Computed values

With DFT (LDA), we obtain for a Cr-for-Mo substitution in Na$_3$MoCl$_6$ in No. 163 (1/4 substitution) (remark: doubtful: it includes the strain energy of another functional's geometry) a ΔE$_{sub}$ of -1.1 eV.
With MS1, we obtain for a Sr-for-Y substitution in KYIn$_2$Cl$_6$ in No. 146 (1/4 substitution) (remark: doubtful: it includes the strain energy of another functional's geometry) a ΔE$_{sub}$ of 1.6 eV.
With DFT-PBEsol, we obtain for Cu substituting for Si in Ni6SiSb in P4/mmm (1 in 4) a ΔE$_{sub}$ of 1.9 eV.
Calculations on a Zr-for-Ti substitution (next to 8 Fe) in Ti$_4$Fe$_3$Ni in No. 47 (1/16 substitution) with DFT-PBEsol yield a ΔE$_{sub}$ of 0.7 eV.
Calculations on a Hf-for-Ta substitution (next to 4 As and 2 P) in Ta$_3$Nb$_3$AsP$_5$ in No. 1 (1/12 substitution) with DFT-r2SCAN yield a ΔE$_{sub}$ of -0.4 eV.
With mBEEF, we obtain for a La-for-Ba substitution in BaCrS$_2$ in No. 129 (1/8 substitution) (remark: doubtful: it includes the strain energy of another functional's geometry) a ΔE$_{sub}$ of 0.5 eV.
With DFT (LDA), we obtain for a W-for-Sn substitution (next to 6 Te) in ZrSnS$_2$Te$_2$ in No. 156 (1/8 substitution) (remark: doubtful: it includes the strain energy of another functional's geometry) a ΔE$_{sub}$ of 0.7 eV.
Calculations on a Mn-for-Cr substitution in Na$_3$CrH$_6$ in No. 148 (1/7 substitution) with DFT-PBEsol yield a ΔE$_{sub}$ of 0.2 eV.
With r2SCAN+rVV10, we obtain for an In-for-Al substitution in Heusler TiCo$_2$Al (1/8 substitution) a ΔE$_{sub}$ of 1.5 eV.
With optPBE-vdW, we obtain for an In-for-Si substitution in SiSb$_4$Te$_7$ in No. 164 (1/4 substitution) a ΔE$_{sub}$ of -0.9 eV.
With MACE-MPA-0 (machine-learned potential), we obtain for a Nb-for-Ti substitution (next to 7 Co and 7 Ti) in Ti$_4$Co$_3$ in No. 148 (1/16 substitution) a ΔE$_{sub}$ of 0.6 eV.
With DFT-HSE06, we obtain for a Cd-for-In substitution (site 3 of 3) in In$_6$AlPSb$_6$ in No. 1 (1/12 substitution) (remark: doubtful: the cell isn't fully relaxed) a ΔE$_{sub}$ of 0.8 eV.
Calculations on a Pb-for-Sn substitution in Ti$_6$PtSn$_2$ in No. 189 (1/6 substitution) with DFT-r2SCAN yield a ΔE$_{sub}$ of 0.8 eV.
With DFT-PBEsol, we obtain for Zn substituting for Mg (next to 1 Al, 4 Cu and 8 Mg) in Mg2CuAl in P4mm (1 in 16) a ΔE$_{sub}$ of 0.0 eV.
Calculations on Sb substituting for Te (site 2 of 3) in Hf2STe3 in Pm (1 in 12) with PET-OMat-S (machine-learned potential) (remark: doubtful: it includes the strain energy of another functional's geometry) yield a ΔE$_{sub}$ of 1.4 eV.
With PET-MAD-S 1.6 (machine-learned potential), we obtain for a Re-for-Mo substitution in MoP in No. 156 (1/18 substitution) a ΔE$_{sub}$ of 0.9 eV.
Calculations on a Ge-for-Bi substitution in CsLiTlBi in No. 160 (1/8 substitution) with DFT-HSE06 (remark: doubtful: it includes the strain energy of another functional's geometry) yield a ΔE$_{sub}$ of 1.4 eV.
Calculations on a Sb-for-Ge substitution (site 7 of 9) in Sn$_2$Ge$_9$Si in No. 156 (1/36 substitution) with r2SCAN+rVV10 (remark: doubtful) yield a ΔE$_{sub}$ of 0.6 eV.
Calculations on an As-for-Se substitution (site 2 of 2) in MoSeTe in No. 44 (1/8 substitution) with rVV10 yield a ΔE$_{sub}$ of 1.2 eV.
With DFT-r2SCAN, we obtain for Na substituting for Li in LiSr2SiO4F in P21/m (1 in 4) a ΔE$_{sub}$ of 0.8 eV.
With DFT-PBEsol, we obtain for N substituting for O (next to 6 Cd) in Cd4HgO5 in C2/m (1 in 15) a ΔE$_{sub}$ of 4.3 eV.
With r2SCAN+D3(BJ), we obtain for a Rb-for-Fr substitution (next to 3 Cl and 3 H) in Fr$_3$HCl$_2$ in No. 164 (1/12 substitution) a ΔE$_{sub}$ of 0.0 eV.
With PET-OMat-S (machine-learned potential), we obtain for a W-for-Cr substitution in CrGa$_4$ in No. 166 (1/5 substitution) a ΔE$_{sub}$ of 0.6 eV.
Calculations on a P-for-S substitution (next to 2 Mo and 1 Ta) in a sheet of TaMoS$_2$Se$_2$ (1/12 substitution) with DFT-r2SCAN yield a ΔE$_{sub}$ of 1.7 eV.